First-principles data

| Formula | Space group | Method | Result |
|---|---|---|---|
| FrYS4 | P4/nbm | r2SCAN+rVV10 | NN S–S separation 2.10 Å; shortest Y–S distance 2.85 Å; shortest Fr–S distance 3.63 Å |
| Pd5Sn | Cmme, orthorhombic | DFT (r2SCAN) | shortest Pd–Sn distance 2.76 Å; NN Pd–Pd separation 2.77 Å |
| KHg | P-1, triclinic | DFT (r2SCAN) | NN Hg–Hg separation 2.99 Å; shortest K–Hg distance 3.56 Å |
| La3Se2S | Immm, orthorhombic | r2SCAN+rVV10 | shortest La–S distance 2.93 Å; shortest La–Se distance 3.01 Å |
| BaMgSnS4 | Fdd2, orthorhombic | r2SCAN+rVV10 | shortest Sn–S distance 2.38 Å; shortest Mg–S distance 2.40 Å; shortest Ba–S distance 3.23 Å |
| Y2Ir2Ga | Immm | DFT (r2SCAN) | shortest Ir–Ga distance 2.56 Å; shortest Y–Ir distance 2.95 Å |
| La4NiTe | P21/m, monoclinic | DFT (r2SCAN) | shortest La–Ni distance 2.71 Å; shortest La–Te distance 3.33 Å |
| Ca2Au9Ga3 | C222, orthorhombic | DFT (r2SCAN) | shortest Au–Ga distance 2.67 Å; NN Ga–Ga separation 2.67 Å; NN Au–Au separation 2.80 Å; shortest Ca–Au distance 2.99 Å |
| Pa3SiN6 | Cmc21, orthorhombic | DFT (r2SCAN) | shortest Si–N distance 1.75 Å; shortest Pa–N distance 2.25 Å |
| CsTi3O(PO4)(P2O7)2 | Cm, monoclinic | DFT (r2SCAN) | shortest P–O distance 1.50 Å; shortest Ti–O distance 1.82 Å; shortest Cs–O distance 3.12 Å |
| Mg3In4Sn2 | C2/c, monoclinic | DFT (r2SCAN) | NN In–In separation 3.11 Å; shortest Mg–Sn distance 3.13 Å; shortest Mg–In distance 3.15 Å |
| Mg8Ni4B | Fd-3m, cubic | DFT (r2SCAN) | shortest Ni–B distance 1.91 Å; shortest Mg–B distance 2.57 Å; shortest Mg–Ni distance 2.64 Å |
| DySnF7 | P21, monoclinic | DFT (r2SCAN) | shortest Sn–F distance 1.96 Å; shortest Dy–F distance 2.16 Å |
| NbFeRhIr | I-4m2, tetragonal | DFT (r2SCAN) | shortest Fe–Rh distance 2.71 Å; shortest Nb–Ir distance 2.71 Å; shortest Nb–Rh distance 2.71 Å |
| CuMn5O12 | C2/m, monoclinic | r2SCAN+U+rVV10 | shortest Cu–O distance 1.85 Å; shortest Mn–O distance 1.89 Å |
| KLuP2S6 | P-1 | DFT (r2SCAN) | shortest P–S distance 2.00 Å; shortest Lu–S distance 2.72 Å; shortest K–S distance 3.15 Å |
| Y5Mg4Zr | P4/mmm, tetragonal | DFT (r2SCAN) | shortest Y–Mg distance 3.28 Å; shortest Y–Zr distance 3.36 Å |
| Ba3In2Sb4 | C2/m, monoclinic | r2SCAN+rVV10 | shortest In–Sb distance 2.78 Å; shortest Ba–Sb distance 3.42 Å |
| NbRuRhSn | I-4m2, tetragonal | DFT (r2SCAN) | shortest Nb–Rh distance 2.79 Å; shortest Nb–Ru distance 2.79 Å; shortest Ru–Sn distance 2.79 Å |
| V2W5Mo | Pbam, orthorhombic | DFT (r2SCAN) | shortest V–Mo distance 2.70 Å; shortest V–W distance 2.70 Å; shortest W–Mo distance 2.70 Å; NN W–W separation 2.70 Å |
| La4Pd2In5 | P2/m, monoclinic | DFT (r2SCAN) | NN Pd–Pd separation 2.90 Å; shortest La–Pd distance 3.01 Å; NN In–In separation 3.02 Å; shortest Pd–In distance 3.02 Å |
| C2H5O3Re | P21/c | r2SCAN+rVV10 | shortest H–C distance 1.09 Å; shortest Re–O distance 1.70 Å |
| Ce2RuZn4 | P4/nmm, tetragonal | DFT (r2SCAN) | NN Zn–Zn separation 2.51 Å; shortest Ce–Ru distance 2.58 Å; shortest Ce–Zn distance 3.03 Å |
| SrIr | P63/mmc, hexagonal | r2SCAN+rVV10 | NN Ir–Ir separation 2.49 Å; shortest Sr–Ir distance 3.21 Å |
| TiCu2Au | F-43m, cubic | DFT (r2SCAN) | NN Cu–Cu separation 2.64 Å; shortest Ti–Au distance 2.64 Å; shortest Ti–Cu distance 2.64 Å |
| Sr4Th3PuN8 | R-3m, rhombohedral | DFT (r2SCAN) | shortest Pu–N distance 2.44 Å; shortest Th–N distance 2.48 Å; shortest Sr–N distance 2.75 Å |
| Y2ScAgO | P4/mmm | DFT (r2SCAN) | shortest Sc–O distance 2.15 Å; shortest Y–O distance 2.40 Å; shortest Y–Ag distance 3.23 Å |
| CuAl2Te3I | Cm | r2SCAN+rVV10 | shortest Al–I distance 2.55 Å; shortest Cu–Te distance 2.55 Å; shortest Al–Te distance 2.61 Å |
| U3Si2 | P4/mbm, tetragonal | DFT (r2SCAN) | NN Si–Si separation 2.40 Å; shortest U–Si distance 2.92 Å |
| Pd6Pt5Sn | Cmmm, orthorhombic | DFT (r2SCAN) | shortest Pd–Pt distance 2.78 Å; shortest Pd–Sn distance 2.78 Å; NN Pt–Pt separation 2.78 Å |
| Ag2HBr4 | P-1, triclinic | r2SCAN+rVV10 | shortest H–Br distance 1.46 Å; shortest Ag–Br distance 2.63 Å |
| C8H11FN6O7 | Cc, monoclinic | r2SCAN+rVV10 | shortest H–O distance 0.98 Å; shortest H–N distance 1.02 Å; shortest C–H distance 1.08 Å; shortest C–O distance 1.22 Å; shortest O–N distance 1.23 Å; shortest C–N distance 1.32 Å |